DFT results

DFT-r2SCAN predicts that KAuTe2 (P4/mbm) (remark: doubtful) has a directional harmonic mean hole mass ⟨1/m_h*⟩⁻¹ of 1.169 m0. TM predicts that Ti2Si3 (Fdd2) (remark: doubtful: it includes the strain energy of another functional's geometry) has a formation energy of -0.68 eV per atom. DFT-r2SCAN predicts that La3FeBi (R3m) (+1% biaxial strain in the (0001) plane) has a cell volume per atom of 29.8 A^3/atom. DFT-HSE06 predicts that In2Ga2PSb3 (Cm) (at 1.5 GPa) has a calculated band gap E_g of 0.79 eV. SevenNet-l3i5 (machine-learned potential) gives Ba2MgBi2 (Cmc2_1) a formation energy of -0.82 eV per atom. SevenNet-0 (machine-learned potential) gives Ba2LaFeO6 (Fm-3m) (remark: not the ground state; without LO-TO splitting) a highest Γ-point phonon frequency of 548 cm⁻¹. MS-PBEl predicts that GaGeP (P3m1) (+1.5% shear strain between [0001] and [11-20]) has a ΔE vs. the undeformed cell of -0.452 meV per atom and a tangential stress of 0.699 GPa. r²SCAN-L gives BaCaMg2In2 (P-3m1) a cell volume per atom of 30.9 A^3/atom. PET-OMat-S (machine-learned potential) predicts that HfTiCN (R3m) (at 7.5 GPa) (remark: without LO-TO splitting) has a highest Γ-point phonon frequency of 692 cm⁻¹. SevenNet-0 (machine-learned potential) predicts that MoPt5 (Cmmm) has a lowest q = 0 optical phonon frequency ν_opt (minus sign if imaginary) of 58.07 cm⁻¹. DFT-r2SCAN predicts that CsH2N (Cm) has a cell volume per atom of 18.8 A^3/atom. PET-MAD-S 1.6 (machine-learned potential) predicts that InGa5ScSb7 (R3m) has a formation energy of -0.27 eV per atom.